* F6Mg2Pb [P-31m], neutral magnesium self-interstitial (Mg_i), 27-atom simulation cell, with respect to the elemental phases: DFT-HSE06 (remark: doubtful: it includes the strain energy of another functional's geometry) ΔEf 1.19 eV
* IrRhTa [P6_3/mmc], neutral vacant rhodium site (Va_Rh), 36-atom simulation cell, with respect to the elemental phases: PET-OMat-S (machine-learned potential) ΔEf 1.09 eV